Calculated properties

PBEsol gives Mg2CdHgTe4 [Cm] an energy of formation of -0.54 eV per atom.
PBEsol gives FeCoPdNi [No. 47] a volume of 11.8 Å³ per atom.
PBE predicts that Pt2Cu3 [No. 194] (remark: doubtful: the cell is unstable against strain in DFT) has an elastic constant C11 of 101.0 GPa, an elastic constant C12 of 136.5 GPa, an elastic constant C13 of 121.8 GPa, an elastic constant C33 of 231.2 GPa and an elastic constant C44 of 42.86 GPa.
WC predicts that PtPdSi [No. 119] (same cell size and shape as PtNiSi) has a density of states within about 0.2 eV of the Fermi level of 0.389 states/eV per atom and a mean Fermi velocity of 7.000 10⁵ m/s.